Crystal & Space group & Case & Method & Remark & Result \\
\hline
Hf$_{6}$MnSn$_{2}$ & #189 & Ga$_{\mathrm{Sn}}$, 1 in 6 & BLYP & doubtful: it includes the strain energy of another functional's geometry & energy of substitution -0.28 eV \\
Y2PtSi3 & P6/mmm & Al substituting for Pt, 1 in 4 & DFT (r2SCAN) & - & lattice parameter a 8.119 Å; unit-cell parameter c 4.097 Å; avg. dopant–NN distance (3 neighbors) 2.385 Å; relative change in volume per atom 0.003 % \\
NbCo$_{2}$Ni & #166 & (0001) facet, 18.5 Å film & vdW-DF2 & - & net spin moment 0.20 μB per atom \\
LiAs & P21/c & (100) surface, 10.2 Å film & EV93 & - & theoretical minimum direct energy gap 1.125 eV \\
Zr$_{2}$TiVN$_{4}$ & #160 & - & r2SCAN+D3(BJ)-ATM & - & D(E) averaged from about 0.2 eV below to about 0.2 eV above E$_{F}$ 0.465 states/eV per atom \\
Ni$_{3}$Cu$_{3}$Al$_{2}$ & #156 & - & DFT-PBEsol & - & lattice parameter a 2.606 Å; unit-cell parameter c 16.03 Å \\
(100) RuRb2Cl4Br2 surface & I4/mmm, tetragonal & 3.6 Å slab & r2SCAN+SOC & doubtful: the reference from which the result counts may be unsound & E$_{surf}$ 0.13 J m⁻² \\
Cu2SnTe3 & Imm2 & - & PET-OMat-S (machine-learned potential) & - & atomic volume 29.4 Å³ per atom \\
W$_{2}$Co$_{3}$Ni$_{3}$ & #155 & - & DFT-PBEsol & - & formation enthalpy -0.05 eV atom⁻¹ \\
magnesium sulfate (MgSO$_{4}$) & #141 & (110) facet, 7.0 Å film & hybrid DFT (HSE06) & - & conduction band minimum below the vacuum level 2.19 eV \\
YRu4As12 & Im-3 & - & DFT (r2SCAN) & - & theoretical band gap 0.00 eV \\
Ti$_{3}$NSe & #63 & Br$_{\mathrm{Se}}$, 1 in 6 & DFT-PBEsol & - & energy of substitution 1.86 eV \\